DFT results

Q: What does PBEsol give for Fe incorporated on the Co sublattice in titanium cobalt phosphide TiCo2P2 [#164] (16.7% Fe)?
A: The average DOS within approximately ±0.4 eV of the Fermi level is 0.763 states/eV per atom.